Calculated properties

## Ga2InAsSb2 (I-4m2, no. 119), (100) slab, 8.3 Å film
PBE+D3 results
remark: doubtful: it includes the strain energy of another functional's geometry
surface energy γ: 0.55 J/m2

## RuCoNiAl (F-43m, no. 216), (110) slab, 4.1 Å film
PBEsol results
surface energy γ: 2.24 J/m2

## CuAl4 (I4/m, no. 87), (001) slab, 7.9 Å film
PBEsol results
surface energy γ: 1.07 J/m2

## IrCoCdSi (P4mm, no. 99), (110) slab, 6.0 Å film
r²SCAN results
remark: doubtful: it includes the strain energy of another functional's geometry
surface energy γ: 1.68 J/m2

## HfZrO4 (P21), (100) surface, 10.1 Å film
PET-OMat-S (machine-learned potential) results
surface energy γ: 1.66 J/m2

## rock-salt MgS (Fm-3m), (001) surface, 7.8 Å film
SCAN results
surface energy γ: 0.52 J/m2

## CdHgS2 (Pmn2_1, no. 31), (100) slab, 8.5 Å film
Stillinger-Weber (force field) results
surface energy γ: 0.79 J/m2

## LiFe6Ge4 (R-3m, no. 166), (0001) slab, 12.8 Å film
PBEsol results
surface energy γ: 1.75 J/m2

## hexagonal ReB2, (10-10) slab, 7.6 Å film
r2SCAN+D3(BJ)-ATM results
remark: doubtful: it includes the strain energy of another functional's geometry
surface energy γ: 3.59 J/m2

## VMoN2 (P-6m2, no. 187), (11-20) slab, 5.6 Å film
PBEsol results
surface energy γ: 2.64 J/m2

## L12 PtNi3 (Pm-3m), (111) surface, 6.3 Å film
MEAM (force field) results
surface energy γ: 1.61 J/m2

## HfZrC2 (R-3m, no. 166), (10-10) slab, 3.8 Å film
PET-OMat-S (machine-learned potential) results
surface energy γ: 2.67 J/m2